First-principles data

## BaCa8Cu7F32 (Cmmm)
a learned potential, harmonic, on a structure that the potential relaxed and DFT didn't results
lowest optical phonon at Γ (negative if imaginary) by a learned potential: 22 cm⁻¹
highest phonon at Γ without the LO shift by a learned potential: 530 cm⁻¹
lowest phonon among the waves that double the cell (negative if imaginary) by a learned potential: -20 cm⁻¹
most imaginary phonon (negative, or 0 if there is none) by a learned potential: -20 cm⁻¹
top of the phonon spectrum by a learned potential: 556 cm⁻¹